DFT results

Compound & Space group & Theory & Density [g/cm³] & Energy above competing phases [meV/atom] & Cohesive energy [eV/atom] \\
\hline
monoclinic K$_2$PdF$_4$ (potassium tetrafluoropalladate(II)) & C2/m, no. 12 & r2SCAN+rVV10 & 3.72 & -27 & 3.81 \\